Calculated properties

Calculations on a Nb-on-Te substitution (Nb_Te) in TeO3 [P6_322, hexagonal] (1 in 12) with mBEEF (remark: doubtful: it includes the strain energy of another functional's geometry) yield a substitutional energy of -5.07 eV. Calculations on a Cd-on-In substitution (Cd_In) in ScAg2In4 [P4/mmm, tetragonal] (1 in 16) with HSE (remark: doubtful: it includes the strain energy of another functional's geometry) yield a substitutional energy of 0.10 eV.